First-principles data

compound, case, functional, result
Cr3Si-type AlMo3, -2% axial strain in the [111] direction, PBEsol+DMFT, largest lasting moment of a d shell in the paramagnet 0.000 μB; largest instantaneous moment of a d shell 1.754 μB; mass enhancement of the quasiparticles 1.103
cubic Laves phase Rh2Eu, "-3.6% biaxial strain parallel to (001), zero out-of-plane strain", HSE06, calculated band gap 0.00 eV